According to DFT (LDA), rs-MgO (epitaxial (111) film, -2% in-plane biaxial strain, R-3m symmetry, axes apc ≤ bpc ≤ cpc) (remark: the same calculation in PBEsol on the r2SCAN+rVV10 structure missed its lab check) has an optical permittivity along a of 3.07, an optical permittivity along b of 3.07 and an optical permittivity along c of 3.07.

According to DD-r2SCAN + one-dimensional multiphonon theory with HSE06 coupling, Fe_i in 4H-silicon carbide (total magnetic moment 2 μB for q = 0 and 1 μB for q = -1) (remark: from an extrapolated curve; such values missed their lab check badly, and real capture can be far faster) has a direct multiphonon capture cross-section at 300 K (electron capture at charge 0) of 2.7e-15 cm².